Calculated properties

Q: What does r2SCAN give for Ti2Nb2C3 in R-3m?
A: The density ρ is 6.36 g/cc, the energy above the convex hull of competing phases is -5 meV atom⁻¹, the cohesive energy (E_coh) is 7.27 eV/atom and the electronic DOS g(E_F) is 0.21 per eV per atom.

Task: estimate the r2SCAN result for Ba3CrO5 in I4/mcm.
Answer: maximum local magnetic moment 1.46 μB, magnetic polarization J 0.00 T and energy gain of the FM state over the most stable alternative spin configuration -2 meV per magnetic atom

Task: estimate the r2SCAN result for disodium metasilicate in Cmc21.
Answer: shear modulus of elasticity 38 GPa and E 95 GPa

Task: estimate the HSE06 result for Sc6TeO12 in R-3.
Answer: calculated energy gap 5.40 eV

Task: estimate the r2SCAN result for CsLiMgS2 in I-4m2.
Answer: K_0 29 GPa

Q: What does r2SCAN+rVV10 give for CaMg2P2 in P-3m1?
A: The volume is 21.4 Å³/atom.

Task: estimate the r2SCAN result for NiAs-type baria.
Answer: calculated energy gap 2.90 eV
In experiments on BaO (Fm-3m), the band gap is 3.8 eV.

Task: estimate the DD-r2SCANH result for rock salt muriate of potash.
Answer: DD-r²SCANH direct–fundamental gap difference E_g,dir − E_g 0.00 eV

Task: estimate the r2SCAN result for LiCaMgSiN3 in C2/m.
Answer: shear modulus of elasticity 72 GPa and E 178 GPa

Task: estimate the r2SCAN result for Fe3Co in P4/mmm.
Answer: maximum local magnetic moment 2.87 μB, magnetic polarization J 2.48 T, magnitude of the spin polarisation of the Fermi-level density of states 18 % and energy gain of the FM state over the most stable alternative spin configuration 220 meV per magnetic atom
As measured, Fe3Co (phase not stated) has a saturation magnetisation of 2.504 T (298 K).

Task: estimate the r2SCAN result for La2Cu6P5 in I4/mmm.
Answer: ΔH_f -0.67 eV/atom

Task: estimate the PBEsol+DMFT at 600 K with no U on the anions result for CaCoGe2O6 in C2/c (double counting: following, bands: pbesol, kelvin: 600).
Answer: spectral weight on magnetic ions normalised to the total at the poorer edge of the DMFT energy gap, assigned 0 if there is no gap or a broad band sets it 1 %